crystal  system  theory  remark  net GPC (Ru, 100 °C) [atoms/nm²]
thermal ALD of Ru on Ru(0001) from Ru(PhEt)(chd), then O2, then H2  doses: 10 Pa for 2 s then 100 Pa for 10 s then 100 Pa for 10 s, with 5 s purges, PhEt: ethylbenzene, chd: 1,3-cyclohexadiene  a mean-field microkinetic model on optB88-vdW//rev-vdW-DF2 (worse than guessing on published processes)  this model missed its lab check; the model has no sink for the precursor's carbon, so any that stays limits growth; no growth of Ru, with solid RuO2 favoured; that may be false, as this functional puts deposition too far uphill  0.00